First-principles data

reaction Al(CH3)2Cl* → Al(CH3)Cl* + CH3* on Al/Ni-terminated NiAl(110) precovered with 3.0 (EtCp) per nm², slab area 1.64 × 10⁻¹⁴ cm² per cell; rev-vdW-DF2 (remark: this method missed its lab check on clean surfaces' barriers; it may split as it lands); activation barrier from the adsorbed reactant 1.59 eV
amorphous GaZnO_x (Ga/Zn = 1/1), Zn atom (bonded to 5 O at 1.96 to 2.21 Å), no defects, quench #8; r2SCAN with semicore states (remark: such values missed their lab check; a learned potential made the glass); quadrupole coupling C_Q of ⁶⁷Zn -24.5 MHz
monoclinic HfO2 (P21/c), C on O's site next to a vacancy of O, on the O site with 4 Hf neighbours at a mean 2.20 Å and the O site with 3 Hf neighbours at a mean 2.08 Å, net spin 1 μB at charge +3 and 0 μB at charge +2, in a metastable form at charge +3; HISS (remark: it has rearranged away from the named sites; one charge is never the lowest (negative U); the host also self-traps holes; such values missed their lab check); vertical emission energy if radiative (hole capture at charge +2) 1.58 eV; vertical photoionization energy (hole release from charge +3) 3.77 eV
gaseous BHBr2, name: dibromoborane; G0W0@ωB97X-D3(BJ)//ωB97X-D3(BJ); binding energy of occupied level 1 (counted from the highest, with levels of like energy grouped) 10.9 eV; binding energy of occupied level 2 (counted from the highest, with levels of like energy grouped) 11.2 eV; binding energy of occupied level 3 (counted from the highest, with levels of like energy grouped) 12.5 eV; binding energy of occupied level 4 (counted from the highest, with levels of like energy grouped) 13.8 eV; binding energy of occupied level 5 (counted from the highest, with levels of like energy grouped) 14.5 eV; binding energy of occupied level 6 (counted from the highest, with levels of like energy grouped) 17.5 eV
the reaction CH2CHCH* → CHCHCH* + H* on Si-terminated Mo5Si3(110); RPBE//rev-vdW-DF2 (remark: not checked against measurements); reaction energy (each species adsorbed separately) -0.04 eV
4H-SiC with SiO2 films on its polar faces, C atom (bonded to 3 Si at 1.77 to 1.78 Å; 2.1 Å from the defect's centre; 5.7 Å into the 4H-SiC from the interface at the C face (000-1) of 4H-SiC) (the higher in binding energy of 2 such) at a Si vacancy (charge -3; spin moment 1 μB; 6.4 Å into the 4H-SiC from the interface at the C face (000-1) of 4H-SiC) in a stack; HSE06 ΔSCF (remark: atoms' shifts narrowly missed their lab check; one small model of the interface; the mean of any spin-split line); core-level C 1s binding-energy shift (relative to the mean line inside the 4H-SiC without the defect) -3.09 eV
Ba/W co-doped tetragonal HfO2 (P42/nmc) with 3.12% Ba and 3.12% W on the cation sites, fully relaxed Hf30BaWO64 supercell, one special quasi-random structure; r2SCAN+rVV10 (remark: the tetragonal cell is distorted, and is tetragonal only on average); mean Bader charge of Ba 1.53 e; mean Bader charge of Hf 2.73 e; mean Bader charge of W 3.10 e; mean Bader charge of O -1.35 e
bare wurtzite ZnO(10-10), ordered monolayer of the carboxylic acid C13H10O2 (R-COOH → RCOO* + H*, R = biphenyl-4-yl, H* on a surface anion), 2-molecule cell, 2.39 molecules/nm²; optB88-vdW on rev-vdW-DF2 geometries (remark: this kind of calculation missed its lab check; such changes were mostly too negative); change in work function on coating (the step in the vacuum level, with no band bending) -0.90 eV
wurtzite gallium nitride (P63mc), Mn–P complex (MnGa–PN), defect charge +2, total spin 1, approximate point group C3v; HSE06; net spin on all the Ga atoms 0.09 electrons; net spin on all the Mn atoms 2.36 electrons; net spin on all the N atoms -0.32 electrons; net spin on all the P atoms -0.13 electrons
Zr(NEtMe)4 adsorbed on Ge(100)-(2×1), with one Cl on each dimer atom, coverage 0.39 per nm², intact; HSE06-D3//r2SCAN+rVV10 (remark: not checked against measurements; the gap nearly closes, so it's sensitive to the cell and method; at best metastable, as a reacted form is lower in r2SCAN+rVV10); adsorption energy (negative if bound) -0.71 eV
decomposition AlH(CH3)Cl* → AlHCl* + CH3* on θ-CuAl2(101) with Al/Cu termination; r2SCAN+rVV10//rev-vdW-DF2 (remark: this method puts whole depositions too far uphill); reaction energy (each species adsorbed separately) 0.04 eV
a-In–Ga–Zn–O with cation ratio In:Ga:Zn = 2:1:3, O atom (bonded to 2 In, 1 Ga and 1 Zn; to 1 In, 1 Ga and 1 Zn without the defect; 3.43 Å from the defect) at an O vacancy (charge +2; the missing O was bonded to 2 Ga and 2 Zn; nearest metals Ga at 2.1 Å, Zn at 2.2 Å, Zn at 2.4 Å, Ga at 2.4 Å and Zn at 3.2 Å); LAK on r2SCAN geometries (remark: such values missed their lab check; a learned potential made the glass); quadrupole coupling C_Q of ¹⁷O 3.24 MHz
CH3OH* dissociation into CH3* and OH* on Mo(321) with 2.7 preadsorbed CH2CHCH2 per nm², slab area 1.11 × 10⁻¹⁴ cm² per cell; harmonic transition-state theory on r2SCAN+rVV10//rev-vdW-DF2 (remark: the same calculation in rev-vdW-DF2 missed its lab check on clean surfaces' barriers; a structure isn't fully relaxed; any barrier to entering the layer is left out); log10 of the reaction probability per collision from the gas (300 °C, if the layer doesn't block it) -0.6
clean MgO(100) surface, one impact of a neutral 25 eV H atom, 0° (normal) incidence, 1.09 Å from O and 1.11 Å from Mg, both at zero depth, 0 K, depth below the topmost host atom, negative for positions above it; r2SCAN molecular dynamics (remark: one trajectory, not a mean); kinetic energy of the projectile (at 34.1 fs) 20.25 eV
the aqueous cleavage of the Sc-N bond of ScF2(H2O)-NHSc(OH)2(H2O) (a cluster model of ScN) by H2O2 (keeping its O-O bond), 3 further explicit waters, etchant at 1 mol/L, a path on which the metal first binds the new group; ωB97M-V/C-PCM//B3LYP-D4 (remark: this method missed its lab check; includes the metal's uptake of water; the metal may hold too few waters; forms with a further bridge, which can be much lower, were left out); Gibbs energy of the reactant complex relative to the separated reactants (25 °C) -97.6 kJ/mol; Gibbs energy of the first transition state relative to the separated reactants (Sc-O forms and H transfer, 25 °C) -72.4 kJ/mol; Gibbs energy of the intermediate relative to the separated reactants (with the bond whole and a new group other than water on the metal, 25 °C) -119.5 kJ/mol; Gibbs energy of the second transition state relative to the separated reactants (Sc-N breaks and H transfer, 25 °C) -67.1 kJ/mol; Gibbs energy of the product complex relative to the separated reactants (25 °C) -180.5 kJ/mol
InCl2(H2O)-NHIn(OH)2(H2O) + H2O2(aq) In-N bond-cleavage step without O-O scission, on a cluster model of InN, 3 added explicit waters, c(etchant) = 1 mol/L, via initial addition of the new group to the metal; r2SCAN-D4/SMD//B3LYP-D4 (remark: this method missed its lab check; includes the metal's uptake of water; the metal may hold too few waters; forms with a further bridge, which can be much lower, were left out); Gibbs energy of the reactant complex relative to the separated reactants (25 °C) -39.2 kJ/mol; Gibbs energy of the first transition state relative to the separated reactants (In-O forms and H transfer, 25 °C) -26.2 kJ/mol; Gibbs energy of the intermediate relative to the separated reactants (with the bond whole and a new group other than water on the metal, 25 °C) -40.3 kJ/mol; Gibbs energy of the second transition state relative to the separated reactants (In-N breaks and 2 H transfers, 25 °C) 16.9 kJ/mol; Gibbs energy of the product complex relative to the separated reactants (25 °C) -67.5 kJ/mol
rock-salt MgO with 1 Al for Mg and 1 N for O in 16 formula units, lowest arrangement found, stress-free, space group I4mm; HSE06 on r2SCAN+rVV10 geometries (remark: not checked against measurements); calculated band gap 5.36 eV
the aqueous reaction CH3COOH + Ti(OH)3(OTi(OH)3) → Ti(OH)3(OC(O)(CH3)) + Ti(OH)4, undissociated molecules at 1 mol/L in pure water, no explicit solvent; PBE0-D3(BJ)/SMD//B3LYP-D4 (remark: checked against only a few measurements); Gibbs energy of reaction at 25 °C 23.7 kJ/mol
clean Ir(111) single-crystal surface, ordered monolayer of the phosphonic acid C6H7O3P (R-PO(OH)2 → RPO3* + H2, R = phenyl), 2-molecule cell, 4.49 molecules/nm²; optB88-vdW on rev-vdW-DF2 geometries (remark: this kind of calculation missed its lab check; such changes were mostly too negative; noisy by about 0.05 eV); change in work function on coating -1.96 eV
amorphous HfO2/monolayer MoS2 stack, O vacancy (charge +2; 4.2 Å into the amorphous HfO2 from the interface; nearest its centre are O at 1.8 Å, Hf at 2.3 Å and Hf at 2.4 Å) in a stack; PBEsol on HSE06+D3(BJ) geometries (remark: atoms' shifts narrowly missed their lab check; one small model of the interface); initial-state Hf 4f binding-energy shift caused by the defect (one atom 3.5 Å from the defect's centre) 0.20 eV; initial-state O 1s binding-energy shift caused by the defect (one atom 3.6 Å from the defect's centre) 0.19 eV
step Ru(acac)2(CO)2* → Ru(acac)(CO)2* + acac* on an Ru(10-15) slab carrying 4.1 preadsorbed CH3 per nm², 1.69 nm² cell, acac: acetylacetonate; harmonic transition-state theory on optB88-vdW//rev-vdW-DF2 (remark: the same calculation in rev-vdW-DF2 missed its lab check on clean surfaces' barriers; DFT didn't follow the whole path; may be too fast, as any rise to the separated fragments isn't counted); log10 of the forward rate constant in s⁻¹ (200 °C) 6.0; log10 of the forward rate constant in s⁻¹ (300 °C) 7.1; log10 of the forward rate constant in s⁻¹ (400 °C) 7.8
the gas-phase oxidative addition Ir(CH2CHCH2)(CO)3 + CH4 → IrH(CH2CHCH2)(CH3)(CO)3; ωB97M-V//ωB97X-D3(BJ) (remark: this method missed its lab check on activation energies); activation enthalpy at 298 K (from separated reactants, singlet path) 158.6 kJ/mol
β-silicon nitride, P–Ti complex (PSi–TiSi), charge -2, spin 1/2, about C1 symmetry, nucleus: Si with 4 N at 1.67 to 1.75 Å, 3.1 Å from the atom with the most spin; DD-PBE0 on HSE06 geometries; net spin on the atom (in its Voronoi cell) 0.004 electrons
C (Fd-3m), Mg on C's site next to O on C's site, charge +2, spin 1, about C3v symmetry, nucleus: C with 4 C at 1.48 to 1.55 Å, 1.48 Å from the atom with the most spin, mean of 3 alike; r2SCAN on HSE06 geometries; net spin on the atom (in its Voronoi cell) 0.003 electrons
A-type lanthanum oxide, Y–Zr complex (YLa–ZrLa), charge -1, atom: O with 1 Zr at 2.16 Å, 1 Y at 2.21 Å and 2 La at 2.42 Å, 2.2 Å from the defect; r2SCAN ΔSCF (remark: such values missed their lab check); core-level O 1s binding-energy shift (relative to the same site in the perfect crystal) -0.03 eV; core-level O 1s binding-energy shift (relative to the mean over O's sites in the perfect crystal) 0.10 eV; initial-state part of the O 1s shift (relative to the same site in the perfect crystal) -0.02 eV; final-state (screening) part of the O 1s shift (relative to the same site in the perfect crystal) -0.01 eV
Pt(CH2CHCH2)2 + O → Pt(CH2CHCH2)(CH2CCH2) + OH reaction with all species adsorbed on Pt(111); harmonic transition-state theory on optB88-vdW//rev-vdW-DF2 (remark: the same calculation in rev-vdW-DF2 missed its lab check on barriers); log10 of the forward rate constant in s⁻¹ (200 °C, per site at unit coverages) 0.5; log10 of the forward rate constant in s⁻¹ (300 °C, per site at unit coverages) 2.8; log10 of the forward rate constant in s⁻¹ (400 °C, per site at unit coverages) 4.5; log10 of the backward rate constant in s⁻¹ (300 °C, per site at unit coverages) 2.7
gaseous Cd2Br4 in the saturated vapor over solid CdBr2, layered crystal, P63mc, 2 formula units in the primitive cell; r2SCAN+rVV10//rev-vdW-DF2 (remark: the same calculation in rev-vdW-DF2 missed its lab check on differences between like compounds; melting and decomposition are ignored); mole fraction (at the temperature where the vapor pressure is 1 Torr) 0.0069
SiH3N(CH3)2* dissociation to SiH2N(CH3)2* + H* on the Ru/Si termination of CsCl-type RuSi(110), Si-precovered at 14.4 nm⁻², slab area 0.97 × 10⁻¹⁴ cm² per cell; harmonic transition-state theory on optB88-vdW//rev-vdW-DF2 (remark: the same calculation in rev-vdW-DF2 missed its lab check on clean surfaces' barriers; the surface itself rearranges; may be too fast, as any rise to the separated fragments isn't counted); log10 of the forward rate constant in s⁻¹ (200 °C) 4.6; log10 of the forward rate constant in s⁻¹ (300 °C) 6.0; log10 of the forward rate constant in s⁻¹ (400 °C) 7.1; log10 of the reaction probability per collision from the gas (300 °C) -5.5
α-cristobalite SiO2(101) at a hydroxyl coverage of 4.9 nm⁻² (one OH per silanol Si), reaction O-GaEt(OH)* + H2O → O-Ga(OH)2* + C2H6 (co-reactant's ligand exchange; following O-H* + GaEt3 → O-GaEt2* + C2H6 and then O-GaEt2* + H2O → O-GaEt(OH)* + C2H6; the grafted Ga is bonded to one O and one OH of the surface), simulation box cross-sectional area: 1.63 nm2; rev-vdW-DF2//r2SCAN+rVV10 (remark: r2SCAN+rVV10 missed its lab check on barriers; a higher saddle may lie on the way); activation barrier (from the adsorbed state) 1.83 eV; transition-state energy (relative to the separated reactants) 0.91 eV; reverse barrier (from an intermediate) 1.68 eV
HF-mediated Si–N bond scission in the SiCN model cluster SiF3-NHSi(CH3)3 in water, 3 additional explicit water molecules, 1 M etchant, associative mechanism; PBE0-D3(BJ)/SMD//B3LYP-D4 (remark: this method missed its lab check; the change with temperature is unreliable; ωB97M-V's Si-N barriers are far below those from measured etch rates); log10 of the Eyring rate per bond in s⁻¹ (80 °C, 1 mol/L of etchant) 3.6
*RuH(PF3)4 → *Ru(PF3)4 + *H on the Al/Ru-terminated RuAl(110) facet; rev-vdW-DF2 (remark: the barrier may be too low, as DFT didn't follow the whole path); Ru-H distance in the transition state (breaking bond) 2.43 Å; magnitude of the transition state's imaginary frequency (rigid slab) 284 cm-1; net Bader charge on the adsorbate in the transition state -1.25 e; zero-point correction to the forward barrier -0.02 eV
amorphous GaZnO_x (Ga/Zn = 2/1), Zn atom (bonded to 4 O; 2.54 Å from the defect) at interstitial H (charge +1; as a hydroxyl; nearest metals Ga at 2.4 Å, Zn at 2.5 Å, Zn at 2.6 Å, Ga at 2.7 Å and Ga at 3.0 Å); LAK on r2SCAN geometries (remark: such values missed their lab check; a learned potential made the glass; includes a lasting rearrangement of the glass); quadrupole coupling C_Q of ⁶⁷Zn 22.3 MHz